Computed values

When Nb4Al3 (space group I4/mmm) (-1.5% biaxial strain in the (001) plane) is calculated with mTASK, the mean density of states in a window of roughly ±0.2 eV centred on E_F is 0.756 states/eV per atom. We ran PET-MAD-S 1.6 (machine-learned potential) on Pd4Ag5 (space group Immm) (+1.5% biaxial strain in the (100) plane) and found that its V/N is 16.5 A^3/atom. We ran LAK on TaAu2Pd (space group Pmmn) and found that its mean density of states in a window of roughly ±0.2 eV centred on E_F is 0.498 states/eV per atom. We ran HSE06+D3 on C16H11N3 (space group P-1) (at 1 GPa) and found that its calculated electronic band gap is 2.47 eV. When Au2Ag3 (space group R-3m) is calculated with r2SCAN, the mean density of states in a window of roughly ±0.2 eV centred on E_F is 0.259 states/eV per atom. When Cd3Mg2SSe4 (space group R3m) is calculated with PBEsol, the enthalpy of formation is -0.83 eV per atom. We ran PBEsol on ZnCoC4N4Se4 (space group I-4) and found that its V/N is 21.1 A^3/atom. We ran PBEsol on Y2CoPd3 (space group R-3m) and found that its bulk modulus is 133 GPa.